Simulation summary

interstitial N diffusion along the Σ3 (112)[11̄0] symmetric tilt boundary of CsCl-type RhAl was studied in RPBE (remark: not checked against measurements), where its energy change on moving the defect from bulk RhAl to the boundary (negative if energetically favourable) equals -1.84 eV.